First-principles data

Sc4YN5 (I4/mmm) by r2SCAN meta-GGA → hole conductivity effective mass (directional harmonic mean) 0.351 m0
SiGe5N8 (I-4), +2% biaxial strain in the (001) plane by r2SCAN meta-GGA (remark: doubtful) → hole conductivity effective mass (directional harmonic mean) 1.575 m0
SnGeO₄ (P321, No. 150) by r2SCAN meta-GGA → hole conductivity effective mass (directional harmonic mean) 1.565 m0
GeSi₂O₆ (C222, No. 21), +3.6% (100) biaxial strain, out-of-plane dimension fixed by DFT (PBEsol) (remark: doubtful) → hole conductivity effective mass (directional harmonic mean) 2.774 m0
Na2LiGa3S3Se3 (P31c) by PBE+D3 → hole conductivity effective mass (directional harmonic mean) 0.462 m0
ZrGeO4 (I-4m2) by DFT (PBEsol) (remark: doubtful) → hole conductivity effective mass (directional harmonic mean) 5.155 m0
HfWO₅ (I4mm, No. 107) by DFT-LDA (remark: doubtful) → hole conductivity effective mass (directional harmonic mean) 1.584 m0
SnC₇ (P4̄3m, No. 215) by GFN1-xTB (tight binding) → hole conductivity effective mass (directional harmonic mean) 0.567 m0, G_VRH 184.3 GPa, VRH Young's modulus 471.8 GPa, elastic tensor component C11 530.2 GPa, elastic tensor component C12 269.9 GPa
YSc₂InN₄ (R3m, No. 160), -2.4% biaxial strain parallel to (0001) by DFT-LDA → hole conductivity effective mass (directional harmonic mean) 0.401 m0
chalcopyrite ZnGeAs₂, -1.5% biaxial strain parallel to (110) by r2SCAN meta-GGA → hole conductivity effective mass (directional harmonic mean) 0.120 m0, elastic strain energy 4.879 meV/atom, mean biaxial stress (tension positive) -2.371 GPa [experiment: unstrained ZnGeAs2 (chalcopyrite, I-42d): hole mass 0.4 m_e]
K₂HgSiSe₄ (I4̄, No. 82) by PBE+D3(BJ)+U (remark: doubtful) → hole conductivity effective mass (directional harmonic mean) 2.147 m0
LiSe₂NbO₇ (Cmcm, No. 63) by r²SCAN+D3(BJ) → hole conductivity effective mass (directional harmonic mean) 1.061 m0
h-BN, uniaxial [112̄0] strain of -0.8% by revPBE (remark: doubtful: the cell may not be fully relaxed) → hole conductivity effective mass (directional harmonic mean) 0.909 m0
InCu₇O₄ (C2/m, No. 12), +1.2% biaxial strain parallel to (001) by optB88-vdW → hole conductivity effective mass (directional harmonic mean) 1.266 m0, elastic strain energy 0.420 meV/atom, mean biaxial stress (tension positive) 0.358 GPa
Ga₂AlP₃ (P3m1, No. 156) by DFT (PBE) → hole conductivity effective mass (directional harmonic mean) 0.293 m0
SnPbGe2Se4 (Pm), +2.25% biaxial strain in the (001) plane by DFT-LDA → hole conductivity effective mass (directional harmonic mean) 0.439 m0, elastic strain energy 6.832 meV/atom, mean biaxial stress (tension positive) 1.903 GPa
Sc₂InAlN₄ (C2/m, No. 12), uniaxial [100] strain of +0.8% by DFT (PBEsol) (remark: doubtful: the k-points may have missed a band edge, or a crossing of bands) → hole conductivity effective mass (directional harmonic mean) 0.715 m0
CdSnO2 (P4/nmm), at 1.5 GPa by optB88-vdW → hole conductivity effective mass (directional harmonic mean) 0.843 m0
GaScO3 (P3m1) by PBE+D3(BJ) (remark: doubtful) → hole conductivity effective mass (directional harmonic mean) 1.008 m0
Zn6S3SeTe2 (P3m1) by DFT-LDA → hole conductivity effective mass (directional harmonic mean) 0.251 m0
LiAgCO₃ (Cc, No. 9) by revPBE (remark: doubtful) → hole conductivity effective mass (directional harmonic mean) 2.314 m0
Cu₂InAlO₄ (C2/m, No. 12), uniaxial [010] strain of +1.6% by DFT-LDA (remark: doubtful) → hole conductivity effective mass (directional harmonic mean) 2.442 m0
Sb₄Se₃SI₄ (Pm, No. 6) by PBE+D3(BJ) → hole conductivity effective mass (directional harmonic mean) 0.991 m0
InGaAl₂O₆ (Cm, No. 8), +1.5% biaxial strain parallel to (010) by DFT (PBEsol) (remark: doubtful) → hole conductivity effective mass (directional harmonic mean) 3.443 m0
CaPbHf₂O₆ (Amm2, No. 38) by DFT (PBEsol) → hole conductivity effective mass (directional harmonic mean) 0.610 m0
MoSeTe (P6̄m2, No. 187), ordered P6̄m2 structure with 7% unlike-atom pairs by DFT-LDA (remark: doubtful: the gap is so narrow that the bands may be inverted) → hole conductivity effective mass (directional harmonic mean) 0.993 m0
ScTaO₄ (Cmc2₁, No. 36) by r2SCAN meta-GGA (remark: doubtful) → hole conductivity effective mass (directional harmonic mean) 1.906 m0
HfZrSi2O8 (I-4m2) by DFT (PBE) → hole conductivity effective mass (directional harmonic mean) 2.332 m0
Ga5AlAs6 (R3) by PBE+D4 → hole conductivity effective mass (directional harmonic mean) 0.075 m0
K2SeBr6 (Fm-3m), +1% uniaxial strain along [110], other dimensions held by rSCAN (remark: doubtful) → hole conductivity effective mass (directional harmonic mean) 1.087 m0
Cd₄S₂SeTe (Cm, No. 8) by DFT (PBEsol) → hole conductivity effective mass (directional harmonic mean) 0.204 m0
AlBiSc2O6 (R32) by AM05 → hole conductivity effective mass (directional harmonic mean) 3.679 m0